MgSiP<sub>2</sub> [P3m1] by DFT (PBE) => ΔE<sub>f</sub> -0.23 eV/atom